Q: What does HSE06 give for a neutral vacant Mg site in CuMg2Y2 (space group C2/c) (pure-element reservoirs, 30-atom supercell) (remark: doubtful: it includes the strain energy of another functional's geometry)?
A: The formation enthalpy is 1.29 eV.